DFT-PBEsol predicts that orthorhombic WTiO4 in No. 65 (+0.75% biaxial strain in the (001) plane) has a V/N of 10.8 A^3/atom.